compound  symmetry  functional  remark  result  expt.
ordered K₀.₂Na₀.₈Cl  R3̄m, no. 166  HSE  -  calculated least direct gap 6.54 eV  -
HfBaAs₂O₆  P3̄m1, no. 164  GGA-PBEsol  -  calculated least direct gap 2.82 eV  -
Bi₂SeS₂  P3̄m1, no. 164  HSE  -  calculated least direct gap 1.62 eV  -
CdMg₂As₂  P3m1, no. 156  HSE  -  calculated least direct gap 0.95 eV; density 4.75 g/cm³; energy above competing phases 27 meV/atom  -
BeLiSb  F4̄3m, no. 216  HSE  -  calculated least direct gap 2.61 eV; density 4.56 g/cm³  -
LiAlC₂N₄  C2/m, no. 12  HSE  -  calculated least direct gap 5.05 eV  -
MnHg₂MgTe₄  I4̄2m, no. 121  HSE  -  calculated least direct gap 1.39 eV  -
Cd₃SCl₄  R3m, no. 160  HSE  -  calculated least direct gap 2.97 eV  -
PbTeF₆  Fdd2, no. 43  HSE  -  calculated least direct gap 6.42 eV; calculated band gap with spin-orbit coupling 6.00 eV  -
PbBaBr₃Cl  Pmc2₁, no. 26  HSE  -  calculated least direct gap 4.17 eV; calculated band gap with spin-orbit coupling 3.35 eV  -
CuDyTl₂Se₃  R3m, no. 160  HSE  4f levels left out  calculated least direct gap 1.83 eV  -
cubic lithium bismuthide  Fm3̄m, no. 225  HSE  -  calculated least direct gap 1.66 eV; density 5.16 g/cm³; energy above competing phases -74 meV/atom  density = 5.06 g/cm³ (Fm-3m)